Calculated properties

[DFT-HSE06] alpha-quartz SiO2 (P3221), Ga on Si's site next to Zr on Si's site, charge 0, spin 1/2, about C1 symmetry, nucleus: Si with 4 O at 1.60 to 1.62 Å, 3.46 Å from the atom with the most spin (remark: HSE06, which gave the structure, may spread the hole too far; the isotropic part lacks core polarization): ²⁹Si A-tensor principal component of least magnitude = 6.60 MHz, intermediate-magnitude principal value of the ²⁹Si hyperfine tensor = 8.24 MHz, largest-magnitude principal value of the ²⁹Si hyperfine tensor = 8.75 MHz
[DLPNO-CCSD(T)/CBS//B3LYP-D4 plus ωB97M-V/SMD solvation] aqueous oxidation of the Si-B bond of SiH2(OH)-BH3⁻ (a cluster model of boron-doped silicon) by H2O2 with NH3, 3 extra explicit H2O, preassociated etchant at 1 mol/L, concerted oxidation (remark: this method missed its lab check): reactant-complex free energy at 25 °C, referenced to the free reactants = 22.9 kJ/mol, relative free energy of the TS (Si-B and O-O cleavage with Si-O and B-O formation, separated reactants = 0, 25 °C) = 99.0 kJ/mol, relative Gibbs energy of the post-reaction complex (25 °C, separated reactants as zero) = -474.3 kJ/mol
[DFT (LDA)] Ga/P co-substituted Pca2₁ Hf0.5Zr0.5O2 (Ga on 3.12% of cation sites, P on 3.12% of cation sites), 0 GPa, one Hf15Zr15GaPO64 quasirandom supercell, lowest of the unconstrained ferroelectric switching paths found, 32 formula units (remark: not checked against measurements): energy barrier for polarization reversal = 13.5 meV per formula unit
[r²SCAN on HSE06 geometries] zircon-type HfSiO4, aluminum-hydrogen pair (Al_Si–H_i), charge -1, spin 1/2, about C1 symmetry, nucleus: Al with 4 O at 1.73 to 1.75 Å and 1 H at 1.93 Å, part of the defect, 1.93 Å from the atom with the most spin (remark: this charge is never the stable one): aluminum-27 nuclear quadrupole coupling eQV_zz/h = -8.57 MHz, N↑ − N↓ in the atom's Voronoi cell = 0.002 electrons
[DFT-PBEsol] hydroxylated α-Al2O3(0001), with 15.3 bridging OH per nm², band of the bend of OH bonded to two Al (the lower in wavenumber of 2 such; 2 modes per cell) at the reacting site before the step O-H* + Ru(EtCp)2 → O-Ru(EtCp)* + EtCpH, 1.4 nm² cell (remark: such values missed their lab check in r2SCAN+rVV10; less sure, as it couples to atoms that were held): intensity-weighted band center in the harmonic approximation = 761 1/cm
[r²SCAN-D4/SMD//B3LYP-D4] NH3-assisted Ge-Si hydrolysis step in aqueous etching of SiGe (modeled by the GeH(SiH3)2-SiH3 cluster), 1 M etchant, +3 explicit H2O, direct reaction, no adduct formed (remark: this method missed its lab check): reactant-complex free energy at 25 °C, referenced to the free reactants = 25.0 kJ/mol, free energy of activation for the first step (Ge–O bond formation with Ge–Si bond scission and H transfer) measured from the separated reactants at 25 °C = 165.2 kJ/mol, ΔG of the intermediate vs. separated reactants (bond broken, new group bound to the center, 25 °C) = 147.5 kJ/mol, ΔG of TS2 vs. separated reactants (H transfer, 25 °C) = 143.4 kJ/mol, relative Gibbs energy of the post-reaction complex (25 °C, separated reactants as zero) = 43.4 kJ/mol
[DD-PBE0 on HSE06 geometries] ZrHfO4 (Pc, #7), tungsten-vacancy pair (WHf–VO), polar orthorhombic phase, Hf and Zr in alternate (001) planes, charge -1, spin 1/2, on the O site with 1 Hf and 2 Zr at a mean 2.11 Å, about C1 symmetry, nucleus: O with 1 Hf at 2.06 Å, 1 W at 2.06 Å and 1 Zr at 2.26 Å, 2.06 Å from the atom with the most spin (remark: this charge is never the stable one; the ground state is unsure; the sign means little, as η is near 1): C_Q(¹⁷O) = -3.05 MHz
[DFT-HSE06] monoclinic ZrO2 (P2_1/c, #14), chlorine-nitrogen pair (ClO–NO), net charge -1, electron spin 1/2, host O sites with 4 bonds to Zr averaging 2.21 Å and 3 averaging 2.09 Å, symmetry close to C1: N↑ − N↓ summed over all Cl atoms = 0.01 electrons, N↑ − N↓ summed over all N atoms = 0.00 electrons, N↑ − N↓ summed over all O atoms = 0.28 electrons, N↑ − N↓ summed over all Zr atoms = 0.71 electrons
[r²SCAN+rVV10] short-circuited W(110)/Hf0.5Zr0.5O2(001)/W(110) capacitor with a polar Pca2_1 film, N = 8 cation planes, ordered alloy, bcc W electrodes strained to the film, abrupt, single domain, P zero in cubic fluorite, top interface with a complete V outermost cation layer and 1/2 added O per outermost cation, P pointing toward the bottom interface (remark: not checked against measurements; sensitive to spin): mid-film electric displacement = 54.5 μC/cm2
[DFT-r2SCAN] Bi impurity at the fcc Cu Σ9[1-10](111)/(-1-15) asymmetric tilt grain boundary, most stable solute configuration, Γ = 1/1.00 atoms/nm²: solute-to-nearest-Cu distance for the Bi solute = 2.62 Å, Bader charge of the Bi solute = 0.12 e, Voronoi cell volume of the Bi solute = 14.7 Å^3
[PBEsol on r²SCAN geometries] cubic TiRu (Pm-3m, #221), vacancy-assisted magnesium migration, substitutional on the Ru site, paired with a Ru vacancy, chemical potentials limited by the elemental phases or spontaneous vacancy formation, competing compounds neglected (remark: the same calculation in r2SCAN missed its lab check; an upper bound; diffusion in real samples may be far faster): activation energy of diffusion with equilibrium vacancies, Ru-rich = 6.81 eV, activation energy of diffusion with equilibrium vacancies, Ti-rich = 5.30 eV
[DFT-HSE06] periclase (MgO), lithium-lithium pair (LiMg–LiMg), charge 0, spin 1, about D2h symmetry, nucleus: Mg with 6 O at 2.07 to 2.12 Å, 2.12 Å from the atom with the most spin, mean of 4 alike (remark: HSE06, which gave the structure, may spread the hole too far; the isotropic part lacks core polarization): ²⁵Mg HFC principal component A_ii (smallest in magnitude) = 0.97 MHz, magnesium-25 hyperfine interaction along the principal axis of second-strongest coupling = 1.26 MHz, largest-magnitude principal value of the ²⁵Mg hyperfine tensor = 1.34 MHz
[HSE06 on r²SCAN geometries] amorphous In-Ga-Zn oxide (In:Ga:Zn = 1:4:1), O atom (bonded to 1 In, 1 Ga and 1 Zn; 2.83 Å from the defect) at an O vacancy holding two H (charge 0; as two H on metals; the missing O was bonded to 3 Ga and 1 Zn; nearest metals Ga at 1.7 Å, Ga at 2.0 Å, Ga at 2.4 Å, Zn at 2.7 Å and Ga at 3.5 Å) (remark: such values missed their lab check; a learned potential made the glass): oxygen-17 quadrupolar coupling C_Q = 5.36 MHz
[DFT-HSE06] c-In2O3, silicon-zinc pair (SiIn–ZnIn), charge +1, spin 1/2, on the In site with 6 O at a mean 2.19 Å and the In site with 6 O at a mean 2.19 Å, about C1 symmetry, nucleus: In with 6 O at 2.10 to 2.29 Å, 2.2 Å from the atom with the most spin (remark: a lower, rearranged state exists): C_Q(¹¹⁵In) = 137 MHz, η_Q = 0.64, N↑ − N↓ in the atom's Voronoi cell = -0.003 electrons, N_s↑ − N_s↓ in the atom's PAW sphere = -0.003 electrons, spin-up minus spin-down p occupation in the atom's PAW sphere = -0.003 electrons, atomic d spin population ρ_d (PAW sphere) = 0.001 electrons
[DFT-r2SCAN] zinc blende AlN co-doped with 25% Be and 25% Ti on the cation sites, fully relaxed, single Al24Be12Ti12N48 SQS (remark: not checked against measurements): energy referenced to the wurtzite polymorph = 72.5 meV per formula unit
[PBEsol on rescaled r²SCAN geometries] tetragonal WSi2 (I4/mmm, #139), N_i diffusion (remark: not checked against measurements): E_m (3D diffusion, without ZPE) = 1.69 eV, 3D diffusion barrier with r2SCAN zero-point correction = 1.64 eV